compound & space group & system & theory & electron affinity (EA) [eV] \\
\hline
Zn4SSe2Te (11-20) & P3m1 & 6.1 Å film & GGA-PBEsol & 3.7 \\